Calculated properties

| formula | space group | system | functional | remark | result |
|---|---|---|---|---|---|
| adsorbed Al(CH₃CH(CH₃)O)I2 on γ-TiAl(110) with Al termination | - | - | detailed balance with unit sticking on r2SCAN+rVV10//rev-vdW-DF2 | the same calculation in rev-vdW-DF2 missed its lab check on binding energies; some starts fell apart, so it may be short-lived; the slab's lower magnetic state isn't used | log10 of the thermal desorption rate constant k_des in s⁻¹ at 200 °C -12.5; log10 of the thermal desorption rate constant k_des in s⁻¹ at 300 °C -7.1; log10 of the thermal desorption rate constant k_des in s⁻¹ at 400 °C -3.3 |
| ZnInGaO₄ | R3m, No. 160 | substitutional vanadium on the Zn site, ordered model, charge +3 | r²SCAN | - | d(V–O) for the 3 closest O atoms 1.74 angstrom; spring constant along the V–O axis for each of the 3 nearest O atoms 22.6 eV/Å²; interatomic distance r(V–O) to the 4th closest O atom 1.76 angstrom; k_stretch(V–O) for the 4th nearest O 18.7 eV/Å²; interatomic distance r(V–O) to the 5th closest O atom 2.47 angstrom; k_stretch(V–O) for the 5th nearest O -2.7 eV/Å² |
| bare monoclinic HfO2(001) | - | ordered monolayer of the sulfonic acid C8H18O3S (R-SO3H → RSO3* + H*, R = octyl, H* on a surface anion) | BEEF-vdW on rev-vdW-DF2 geometries | this kind of calculation missed its lab check; at one density or more, includes a rearrangement of the surface | packing density with the lower energy per molecule (2.53 vs. 3.79) 2.53 molecules/nm² |
| V_O with 2 added H near the a-HfO₂/a-InGa₃Zn₂O₈ interface | - | 1.0 Å into the amorphous HfO2 from interface 1 | r²SCAN | one site in one model; one charge is only metastable; the same calculation in HSE06 missed its lab check | +2/0 CTL referenced to the VBM of amorphous InGa₃Zn₂O₈ 2.66 eV |
| clean W(110) | - | Mo(CO)6 adsorbed on a full inhibitor layer of acetylacetone (enol) (bound by Hacac → C5H7O2* + ½ H2; 2.7 per nm²), less one molecule per cell,, 1.48 nm² cell, gas at 10 Pa | transition-state theory on r2SCAN+rVV10 | not checked against measurements; the adsorbed molecule has taken so much charge that it has all but reacted; with estimated vibrations | log10 of the equilibrium fractional coverage by the intact molecule at 250 °C, ignoring reactions 0.0 |
| ZrSi2 | Cmcm | neutral Si vacancy, the lowest of the inequivalent Si sites, removed Si referred to the pure element | PBEsol on rescaled r2SCAN geometries | not checked against measurements | energy of formation 1.29 eV |
| homogeneous gas reaction in which Ir(CH₂CHCH₂)(CO)₃ and Al(CH₃)₃ swap ligands to yield Ir(CH₃)(CO)₃ and Al(CH₂CHCH₂)(CH₃)₂ | - | - | PW6B95-D3(BJ)//ωB97X-D3(BJ) | not checked against measurements | enthalpy change from reactants to products at 298 K 36.7 kJ mol⁻¹ |
| Hf₀.₅Zr₀.₅O₂, tetragonal, S.G. P42/nmc, 12.5% of cation sites occupied by Ti | - | clamped to the polar phase's (001) plane at +2% biaxial strain, in its own lowest orientation, one quasi-random Hf14Zr14Ti4O64 cell | HSE06 on r2SCAN+rVV10 geometries | not checked against measurements; the tetragonal cell is distorted, and is tetragonal only on average | calculated VBM–CBM gap (counting any defect levels) 5.05 eV |
| a-Ga-Zn-O (cation ratio Ga:Zn = 1:5) | - | Zn atom (neighbours O at 1.90, 1.93 and 2.00 Å; nearest metal Zn at 2.62 Å; 1.88 Å from the defect) at an O vacancy holding one H (charge 0; as H on metal; the missing O was bonded to 4 Zn; nearest metals Zn at 1.9 Å, Zn at 1.9 Å, Zn at 1.9 Å, Zn at 2.7 Å and Zn at 2.9 Å) | LAK on r2SCAN geometries | not checked against measurements; a learned potential made the glass; it may ionize in a larger cell; the isotropic part lacks core polarization; this form is never the stable one in HSE06 | isotropic part of the ⁶⁷Zn hyperfine interaction 220 MHz; principal ⁶⁷Zn hyperfine coupling constant of smallest magnitude 207 MHz; ⁶⁷Zn hyperfine tensor eigenvalue of second-largest magnitude 210 MHz; ⁶⁷Zn hyperfine principal value (largest in magnitude) 242 MHz |
| reaction Ir(acac)(CO)2* → Ir(CO)2* + acac* on Si-terminated IrSi(011) (axes b < a < c) | - | acac: acetylacetonate | RPBE//rev-vdW-DF2 | this method puts whole depositions too far uphill | reaction energy with each species adsorbed separately -1.10 eV |
| WSi₂ | - | [1-10] step on the (110) surface, C11b structure, unreconstructed, one layer high, from the vicinal (1 1 -1) surface with terraces 7.8 Å wide, lowest-energy edge termination in PBEsol at midway chemical potentials, whose least coordinated atom is Si with 5 neighbours, with 1 more Si atom per period than the crystal and its terraces would have, for the W atom with 9 neighbours within 3.13 Å | GGA-PBEsol | - | outward displacement from the bulk position normal to the vicinal surface -0.05 angstrom; mean bond strain with respect to the bulk crystal -0.9 %; occupied d-band center relative to the Fermi level -2.67 eV |
| clean (010) face of orthorhombic NiSi (Pnma, shortest axis b) | - | C atom (bonded to H and 2 C, and to Ni of the surface; one of 2 alike) of intact adsorbed MgCp2, coverage 0.89 per nm² | RPBE ΔSCF on r2SCAN+rVV10 geometries | its lab check passed, but had no case like this; the thin slab distorts; the surface is metastable, as it has a lower form; partly dissociated, with a bond stretched by over 18%; at best metastable, as a reacted form is lower | binding energy of the C 1s photoemission line (zero at the Fermi level, calibrated using one measured line) 284.20 eV |